DFT results

- Au2BaCaSr (space group C2/m, monoclinic): DFT (r2SCAN) Im ε_inter at ħω = 0.5 eV 64, Im ε_inter at ħω = 0.75 eV 40, Im ε_inter at ħω = 1 eV 31, Im ε_inter at ħω = 1.25 eV 25, Im ε_inter at ħω = 1.5 eV 18, Im ε_inter at ħω = 2 eV 7.7
- ScZr2Co (space group Pnma): DFT (r2SCAN) Im ε_inter at ħω = 0.5 eV 72, Im ε_inter at ħω = 0.75 eV 51, Im ε_inter at ħω = 1 eV 43, Im ε_inter at ħω = 1.25 eV 35, Im ε_inter at ħω = 1.5 eV 31, Im ε_inter at ħω = 2 eV 24
- AlGaNbTi (space group Pmmm, orthorhombic): DFT (r2SCAN) Im ε_inter at ħω = 3 eV 14, Im ε_inter at ħω = 5 eV 10
- filled skutterudite EuFe4P12: DFT (r2SCAN) Im ε_inter at ħω = 0.5 eV 16, Im ε_inter at ħω = 0.75 eV 12, Im ε_inter at ħω = 1 eV 9.7, Im ε_inter at ħω = 1.25 eV 4.4, Im ε_inter at ħω = 1.5 eV 3.0, Im ε_inter at ħω = 2 eV 7.8
- HfTiN (space group C2/m): DFT (r2SCAN) Im ε_inter at ħω = 3 eV 11, Im ε_inter at ħω = 5 eV 9.1
- Mg3MoPd12 (space group P4/mmm, tetragonal): DFT (r2SCAN) Im ε_inter at ħω = 0.5 eV 103, Im ε_inter at ħω = 0.75 eV 81, Im ε_inter at ħω = 1 eV 56, Im ε_inter at ħω = 1.25 eV 41, Im ε_inter at ħω = 1.5 eV 35, Im ε_inter at ħω = 2 eV 20
- AgAuSe4Sn (space group Imma, orthorhombic): r²SCAN+rVV10 Im ε_inter at ħω = 0.5 eV 27, Im ε_inter at ħω = 0.75 eV 21, Im ε_inter at ħω = 1 eV 15, Im ε_inter at ħω = 1.25 eV 13, Im ε_inter at ħω = 1.5 eV 9.6, Im ε_inter at ħω = 2 eV 7.5
- Al2Ga2Sn (space group P4/mbm, tetragonal): DFT (r2SCAN) Im ε_inter at ħω = 0.5 eV 317, Im ε_inter at ħω = 0.75 eV 214, Im ε_inter at ħω = 1 eV 118, Im ε_inter at ħω = 1.25 eV 68, Im ε_inter at ħω = 1.5 eV 41, Im ε_inter at ħω = 2 eV 16
- GaRu2Sc (space group P4/mmm, tetragonal): DFT (r2SCAN) Im ε_inter at ħω = 0.5 eV 49, Im ε_inter at ħω = 0.75 eV 18, Im ε_inter at ħω = 1 eV 11, Im ε_inter at ħω = 1.25 eV 10, Im ε_inter at ħω = 1.5 eV 11, Im ε_inter at ħω = 2 eV 12
- Ag2LaMg3 (space group P6/mmm, hexagonal): DFT (r2SCAN) Im ε_inter at ħω = 3 eV 8.3, Im ε_inter at ħω = 5 eV 3.9
- Rh2Ti (space group Cmmm, orthorhombic): DFT (r2SCAN) Im ε_inter at ħω = 0.5 eV 63, Im ε_inter at ħω = 0.75 eV 37, Im ε_inter at ħω = 1 eV 33, Im ε_inter at ħω = 1.25 eV 33, Im ε_inter at ħω = 1.5 eV 47, Im ε_inter at ħω = 2 eV 38
- PaPo3Rb (space group P6_3/mmc, hexagonal): r²SCAN+rVV10 Im ε_inter at ħω = 3 eV 6.0, Im ε_inter at ħω = 5 eV 5.8
- La5NiZn2 (space group Pbam, orthorhombic): DFT (r2SCAN) Im ε_inter at ħω = 0.5 eV 69, Im ε_inter at ħω = 0.75 eV 51, Im ε_inter at ħω = 1 eV 45, Im ε_inter at ħω = 1.25 eV 38, Im ε_inter at ħω = 1.5 eV 30, Im ε_inter at ħω = 2 eV 21
- Y5MgAu4 (space group P4/mmm): DFT (r2SCAN) Im ε_inter at ħω = 3 eV 6.7, Im ε_inter at ħω = 5 eV 6.2
- TaAl (space group Cmcm): DFT (r2SCAN) Im ε_inter at ħω = 0.5 eV 25, Im ε_inter at ħω = 0.75 eV 29, Im ε_inter at ħω = 1 eV 30, Im ε_inter at ħω = 1.25 eV 23, Im ε_inter at ħω = 1.5 eV 24, Im ε_inter at ħω = 2 eV 25
- B2Co13Nd3 (space group P6/mmm, hexagonal): DFT (r2SCAN) Im ε_inter at ħω = 0.5 eV 87, Im ε_inter at ħω = 0.75 eV 68, Im ε_inter at ħω = 1 eV 53, Im ε_inter at ħω = 1.25 eV 36, Im ε_inter at ħω = 1.5 eV 30, Im ε_inter at ħω = 2 eV 21